DFT results

1. rhombohedral LiBa3SrBi3O12 in R-3m, rhombohedral: GGA-PBEsol (remark: doubtful: the cell and its end members may not have kept one structure) excess enthalpy over a mechanical mixture of Im-3m LiBa4Bi3O12 and Im-3m LiSr4Bi3O12 0.444 meV/atom